[HISS] Ba7Ca (Fm-3m): density of states within about 0.4 eV of the Fermi level = 1.404 states/eV per atom
[HSE12s] TiRuRhIn (#216), In_Ti^×, 32-atom cell: density of states within about 0.4 eV of the Fermi level = 0.133 states/eV per atom
[DFT (LDA)] Pd3As (#1): density of states within about 0.4 eV of the Fermi level = 0.443 states/eV per atom
[N12] Au5Sn (#155): density of states within about 0.4 eV of the Fermi level = 0.272 states/eV per atom